| Crystal | Symmetry | Method | E_f [eV atom⁻¹] |
|---|---|---|---|
| AgBi₂GaO₅ | P1̄, #2 | r2SCAN+rVV10 | -1.33 |
| Ti₃N | R3̄, #148 | DFT-r2SCAN | -1.05 |